Simulation summary

According to DFT-PBEsol, Mg3TiRh4 (11-20) (R-3m, No. 166) (slab thickness = 6.5 Å) has a density of states N(E) averaged over approximately EF ± 0.2 eV of 0.558 states/eV per atom. At the DFT (r2SCAN) level, ZnSn4 (010) (Ccce, No. 68) (slab thickness = 11.8 Å) (remark: doubtful) shows a density of states N(E) averaged over approximately EF ± 0.2 eV of 0.390 states/eV per atom. According to HSEsol, a (110) surface slab of V2MoMn (thickness ≈ 8 Å, Co substituted for the outermost Mn) (remark: doubtful) has a density of states N(E) averaged over approximately EF ± 0.2 eV of 0.631 states/eV per atom. According to DFT (r2SCAN), Sc3Ir2Sn (P4/mmm, No. 123) has a density of states N(E) averaged over approximately EF ± 0.2 eV of 0.360 states/eV per atom. According to hybrid DFT (HSE06), Pt4Pd3 (100) (Immm, No. 71) (slab thickness = 5.5 Å) has a density of states N(E) averaged over approximately EF ± 0.2 eV of 1.161 states/eV per atom. At the r2SCAN+rVV10 level, HfZrTi2N4 (P4mm) shows a density of states N(E) averaged over approximately EF ± 0.2 eV of 0.385 states/eV per atom. According to DFT (r2SCAN), LaAuInGa2 (100) (Imm2, No. 44) (slab thickness = 4.3 Å) has a density of states N(E) averaged over approximately EF ± 0.2 eV of 0.464 states/eV per atom. At the DFT-PBEsol level, the (001) surface of Mg4YAg (Pmma) (7.6 Å film) shows a density of states N(E) averaged over approximately EF ± 0.2 eV of 0.943 states/eV per atom. According to WC, Y2RhSi2 (010) (C2/m, No. 12) (slab thickness = 6.3 Å) has a density of states N(E) averaged over approximately EF ± 0.2 eV of 0.833 states/eV per atom. According to DFT-PBEsol, Y3Pd2 (P4/mbm, No. 127) has a density of states N(E) averaged over approximately EF ± 0.2 eV of 0.911 states/eV per atom, an elastic stiffness c11 of 84.58 GPa, an elastic stiffness c12 of 94.12 GPa, an elastic stiffness c13 of 68.57 GPa, an elastic stiffness c33 of 89.74 GPa and an elastic stiffness c44 of 25.21 GPa. According to WC, Ni4Au2Sn7 (100) (C2/m, No. 12) (slab thickness = 6.6 Å) has a density of states N(E) averaged over approximately EF ± 0.2 eV of 0.635 states/eV per atom. At the r2SCAN+rVV10 level, V4Ru4Ni5 (100) (I4/m, No. 87) (slab thickness = 13.8 Å) shows a density of states N(E) averaged over approximately EF ± 0.2 eV of 0.885 states/eV per atom. At the r2SCAN+SOC level, La3IrPd2Sn3 (P-62m, No. 189) shows a density of states N(E) averaged over approximately EF ± 0.2 eV of 0.387 states/eV per atom. According to HSE12s+SOC, BaAu2GaGe (100) (P4/nmm, No. 129) (slab thickness = 4.6 Å) (remark: doubtful) has a density of states N(E) averaged over approximately EF ± 0.2 eV of 0.353 states/eV per atom. At the DFT (r2SCAN) level, the (001) surface of Ti3Nb2 (I4/mmm) (21.8 Å film) shows a density of states N(E) averaged over approximately EF ± 0.2 eV of 1.643 states/eV per atom. According to r2SCAN+SOC, TiV5W6 (001) (Immm, No. 71) (slab thickness = 19.5 Å) has a density of states N(E) averaged over approximately EF ± 0.2 eV of 0.972 states/eV per atom.